When Ca<sub>2</sub>MgSi<sub>2</sub>Se<sub>7</sub> (P-42<sub>1</sub>m) is calculated with vdW-DF2, the strong-absorption onset (α = 10 μm⁻¹) is 3.079 eV, the reflectivity at 589 nm is 21.74 %, the refractive index at 589 nm is 2.747, the Im(ñ) at 589 nm is 0.000, the refractive index at 193 nm is 1.945 and the Im(ñ) at 193 nm is 1.885.

We ran TASK on Ca<sub>2</sub>AuO<sub>2</sub>I (R-3m) (ε<sub>biax</sub> = +1.5% in the (10-10) plane) and found that its strong-absorption onset (α = 10 μm⁻¹) is 4.567 eV, its reflectivity at 589 nm is 10.89 %, its refractive index at 589 nm is 1.985, its Im(ñ) at 589 nm is 0.000, its refractive index at 193 nm is 2.499 and its Im(ñ) at 193 nm is 0.970.

When Sc<sub>6</sub>TeO<sub>12</sub> (R-3) (pressure: 4 GPa) is calculated with GW (G0W0 from PBE), the strong-absorption onset (α = 10 μm⁻¹) is 6.744 eV, the reflectivity at 589 nm is 10.88 %, the refractive index at 589 nm is 1.984, the Im(ñ) at 589 nm is 0.000, the refractive index at 193 nm is 2.499 and the Im(ñ) at 193 nm is 0.107.

When Hf3SnS7Se (P3m1) is calculated with rev-vdW-DF2, the strong-absorption onset (α = 10 μm⁻¹) is 1.780 eV, the reflectivity at 589 nm is 40.38 %, the refractive index at 589 nm is 4.013, the Im(ñ) at 589 nm is 1.340, the refractive index at 193 nm is 2.302 and the Im(ñ) at 193 nm is 2.277.

We ran r²SCAN on Cu<sub>2</sub>ZnSiTe<sub>4</sub> (Ama2) and found that its strong-absorption onset (α = 10 μm⁻¹) is 1.389 eV, its reflectivity at 589 nm is 33.39 %, its refractive index at 589 nm is 3.560, its Im(ñ) at 589 nm is 0.765, its refractive index at 193 nm is 1.730 and its Im(ñ) at 193 nm is 2.237.

We ran HSE on Mg<sub>2</sub>Ge<sub>5</sub>ZnO<sub>8</sub> (P4mm) (pressure: 1 GPa) and found that its strong-absorption onset (α = 10 μm⁻¹) is 3.828 eV, its reflectivity at 589 nm is 16.92 %, its refractive index at 589 nm is 2.398, its Im(ñ) at 589 nm is 0.000, its refractive index at 193 nm is 2.138 and its Im(ñ) at 193 nm is 1.534.

When Ba2BiSbO6 (R-3) (-1% biaxial strain in the (0001) plane) is calculated with HSE, the strong-absorption onset (α = 10 μm⁻¹) is 4.012 eV, the reflectivity at 589 nm is 13.18 %, the refractive index at 589 nm is 2.140, the Im(ñ) at 589 nm is 0.000, the refractive index at 193 nm is 1.982 and the Im(ñ) at 193 nm is 0.828.

We ran GW (G0W0 from HSE06) on Ga<sub>2</sub>Al<sub>4</sub>Sb<sub>5</sub>P (P3m1) and found that its strong-absorption onset (α = 10 μm⁻¹) is 2.836 eV, its reflectivity at 589 nm is 31.40 %, its refractive index at 589 nm is 3.545, its Im(ñ) at 589 nm is 0.113, its refractive index at 193 nm is 1.213 and its Im(ñ) at 193 nm is 2.862.

When In<sub>2</sub>GeF<sub>4</sub> (I4/mmm) is calculated with HSE, the strong-absorption onset (α = 10 μm⁻¹) is 2.587 eV, the reflectivity at 589 nm is 23.77 %, the refractive index at 589 nm is 2.903, the Im(ñ) at 589 nm is 0.001, the refractive index at 193 nm is 1.533 and the Im(ñ) at 193 nm is 0.909.

We ran r²SCAN on Ga<sub>7</sub>N<sub>2</sub>P<sub>5</sub> (I-4m2) and found that its strong-absorption onset (α = 10 μm⁻¹) is 2.354 eV, its reflectivity at 589 nm is 29.78 %, its refractive index at 589 nm is 3.373, its Im(ñ) at 589 nm is 0.302, its refractive index at 193 nm is 1.810 and its Im(ñ) at 193 nm is 2.894.

When Ga3AlN2P2 (Pm) is calculated with r²SCAN, the strong-absorption onset (α = 10 μm⁻¹) is 2.835 eV, the reflectivity at 589 nm is 26.43 %, the refractive index at 589 nm is 3.110, the refractive index at 193 nm is 2.272 and the Im(ñ) at 193 nm is 2.522.

When Bi<sub>3</sub>GaS<sub>3</sub>Te<sub>3</sub> (Pm) is calculated with HSE, the strong-absorption onset (α = 10 μm⁻¹) is 2.128 eV, the reflectivity at 589 nm is 43.09 %, the refractive index at 589 nm is 4.782, the Im(ñ) at 589 nm is 0.423, the refractive index at 193 nm is 0.932 and the Im(ñ) at 193 nm is 1.849.

In experiments on HfS2 (P-3m1), the refractive index is 2.49. We ran r2SCAN+rVV10 on HfS2 (P63/mmc) and found that its strong-absorption onset (α = 10 μm⁻¹) is 1.710 eV, its reflectivity at 589 nm is 31.95 %, its refractive index at 589 nm is 3.248, its Im(ñ) at 589 nm is 1.022, its refractive index at 193 nm is 2.532 and its Im(ñ) at 193 nm is 1.672.

When BaPb2Te3 (P-3m1) (+1% biaxial strain in the (0001) plane) is calculated with evGW0@PBEsol, the strong-absorption onset (α = 10 μm⁻¹) is 2.257 eV, the reflectivity at 589 nm is 41.09 %, the refractive index at 589 nm is 4.566, the Im(ñ) at 589 nm is 0.147, the refractive index at 193 nm is 0.963 and the Im(ñ) at 193 nm is 1.169.

We ran HSE06+D3 on BNH<sub>5</sub>Br (Cmc2<sub>1</sub>) and found that its strong-absorption onset (α = 10 μm⁻¹) is 7.159 eV, its reflectivity at 589 nm is 5.919 %, its refractive index at 589 nm is 1.643, its Im(ñ) at 589 nm is 0.000, its refractive index at 193 nm is 1.940 and its Im(ñ) at 193 nm is 0.000.

When Ca<sub>3</sub>CdO<sub>4</sub> (Pmmm) is calculated with r²SCAN, the strong-absorption onset (α = 10 μm⁻¹) is 4.204 eV, the reflectivity at 589 nm is 11.64 %, the refractive index at 589 nm is 2.036, the Im(ñ) at 589 nm is 0.000, the refractive index at 193 nm is 2.130 and the Im(ñ) at 193 nm is 0.775.